clean (111) surface of copper, Cl atom (in C2H6ClSi; bonded to Si, and to Cu of the surface) of reacted SiMe2Cl2 (split into C2H6ClSi (on Cu) and Cl (on Cu)), coverage 1.14 per nm²
functional: RPBE ΔSCF on r²SCAN+rVV10 geometries
remark: not checked against measurements; other products may be lower
core-level Cl 2p3/2 binding-energy shift (relative to Cl bonded to Si in gaseous SiMe2Cl2, after adding the adsorbate-free surface's work function): -2.23 eV

isolated system of one neutral rubidium atom and one neutral rhenium atom, lowest electronic state found, spin-unrestricted
functional: scalar-relativistic MP2
remark: unlike r2SCAN's
net number of unpaired spins (1.6 Å apart): 2
net number of unpaired spins (1.8 Å apart): 2

aqueous cleavage of the Si-As bond of SiH2(OH)-AsH2 (a cluster model of arsenic-doped silicon) by water, 3 further explicit waters, in pure water, direct path with no adduct
functional: LC-ωPBE-D3(BJ)/SMD//B3LYP-D4
remark: this method missed its lab check
Gibbs energy barrier at 25 °C (largest rise from the reactants or any minimum reached first): 82.9 kJ/mol
log10 of the Eyring rate per bond in s⁻¹ (25 °C, in pure water): -1.7

the gas-phase dissociative ionization e⁻ + MoO(OMe) → MoO + OCH3⁺ (rearranged) + 2 e⁻
functional: ωB97M-V//ωB97X-D3(BJ)
remark: not checked against measurements
thermochemical threshold energy at 0 K: 11.63 eV

reaction Mo(CH3C(CH2)(CH3)N)((CH3)3CN)* → Mo((CH3)3CN)* + CH3C(CH2)(CH3)N* on Si-terminated Mo3Si(110)
functional: optB88-vdW//rev-vdW-DF2
remark: this method puts whole depositions too far uphill
reaction energy (each species adsorbed separately): 0.05 eV

gas-phase negative ion formation via e⁻ + IrF$_6$ → IrF$_5$ + F⁻
functional: PBE0-D3(BJ)//ωB97X-D3(BJ)
remark: not checked against measurements; includes a large, rough spin-orbit shift
thermochemical threshold energy at 0 K: -0.14 eV

amorphous InGaZnO4, Ga atom (bonded to 5 O; 3.91 Å from the defect) at an O vacancy holding one H (charge +1; as H on metal; the missing O was bonded to 3 In and 1 Zn; nearest metals Zn at 1.8 Å, In at 2.2 Å, In at 2.3 Å, In at 2.5 Å and Zn at 3.0 Å)
functional: LAK on r²SCAN geometries
remark: such values missed their lab check; a learned potential made the glass
quadrupole coupling C_Q of ⁷¹Ga: 11.1 MHz

clean (111) surface of rhodium, adsorbed product of the step Hf(NMe2)4 → Hf(NMe2)3* + NMe2*, coverage 1.01 per nm²
functional: r²SCAN on r²SCAN+rVV10 geometries
remark: the product may have lower forms
work function with the adsorbate: 3.23 eV

TaF5 adsorbed on Si(111), with one H on each top Si atom, coverage 0.87 per nm², intact
functional: r²SCAN+rVV10
shortest bond from adsorbate Ta to surface H: 2.10 Å
largest change in Ta-F bond length on adsorption: 0.037 Å

O-site N dopant in amorphous InGaZnO (In/Ga/Zn = 1/3/2), Fermi level at the conduction band minimum, against ½N2 and ½O2
functional: HISS
remark: a learned potential made the glass; not checked against measurements, and a related check on crystals missed
standard deviation over sites of the formation energy (charge +1): 0.42 eV
standard deviation over sites of the formation energy (charge -1): 0.33 eV

gas-phase reaction WO2F2 + NH3 → WO2F(NH2) + HF
functional: ωB97M-V//PBE0-D3(BJ)
remark: not checked against measurements
reaction enthalpy at 298 K: 31.8 kJ/mol
Gibbs energy of reaction at 298 K and 1 bar: 33 kJ/mol
Gibbs energy of reaction at 500 K and 1 bar: 33 kJ/mol
Gibbs energy of reaction at 700 K and 1 bar: 32 kJ/mol

the gas-phase ion-pair formation e⁻ + borazine → H5B3N3⁺ (SMILES [B]1NBNBN1) + H⁻ + e⁻
functional: CCSD(T)//ωB97X-D3(BJ)
remark: not checked against measurements
thermochemical threshold energy at 0 K: 10.62 eV